Task: estimate the optB88-vdW//r2SCAN+rVV10 result for the reaction [C2H5S]* + Hf(NMe2)4 → NMe2* + [C2H5S]Hf(NMe2)3 (Hf(NMe2)4 = tetrakis(dimethylamido)hafnium) at a full inhibitor layer of diethyl sulfide (bound by Et2S → C2H5S* + C2H5*; 2.5 per nm²) on bare Ru(0001) slab (1.57 nm² cell) (remark: not checked against measurements).
Answer: reaction energy (from the separated reactants to the separated products) 1.71 eV

Task: estimate the RPBE//rev-vdW-DF2 result for the dissociation of adsorbed SiI3CH3 into adsorbed SiI2CH3 and I on Cu(111) (remark: not checked against measurements).
Answer: reaction energy (each species adsorbed separately) -0.35 eV

Q: What does r2SCAN+rVV10 give for the reaction Mo(C6H6)2 → C12H11Mo* + H* (by C-H scission, on the surface's metal atoms) at a full inhibitor layer of butanethiol (bound by BuSH → C4H9S* + ½ H2; 5.6 per nm²), less one molecule per cell, on bare TiN(100) (1.78 nm² cell) (remark: not checked against measurements; a spectator ligand has slipped on or left its metal; a structure isn't fully relaxed; other bonds change too; the inhibitors move aside, over an unknown barrier; the reference layer relaxed to a lower form)?
A: The reaction energy (from the separated reactants to the adsorbed products) is 2.88 eV.

Task: estimate the rev-vdW-DF2 result for the reaction Al(N(CH3)2)(Me-amd)* → Al(N(CH3)2)* + Me-amd* on Al-terminated θ-CuAl2(001) (Me-amd: N,N'-dimethylacetamidinate) (remark: this method puts whole depositions too far uphill).
Answer: reaction energy (each species adsorbed separately) -0.11 eV